{"compound": "IrFeZrSc", "space_group": "F-43m", "method": "DFT-r2SCAN", "T_CW [K]": 116}
{"compound": "IrLaSi", "space_group": "P4/nmm", "system": "Mössbauer signal from 193Ir nuclei", "method": "DFT-r2SCAN", "quadrupolar splitting for Ir [mm/s]": -2.44, "iridium electric field gradient (V_zz) [×10²¹ V/m²]": -15.8, "(V_xx − V_yy)/V_zz at the Ir site": 0.00}
{"compound": "Ti2Sc2GeSi", "space_group": "P4mm", "system": "neutral missing Sc atom (VSc), 1a site (0, 0, 0), Sc-rich conditions", "method": "DFT-r2SCAN", "unrelaxed defect formation energy [eV]": 3.75}
{"compound": "Rh2O3", "space_group": "Pbcn", "system": "substitutional Cl on the O site (ClO), 8d site (0.15, 0.11, 0.39), growth conditions most favorable to the defect", "method": "r²SCAN with HSE06 band edges", "remark": "further charges may be stable", "defect formation energy ΔH_D,q (q = +1, E_F = E_V) [eV]": 1.04}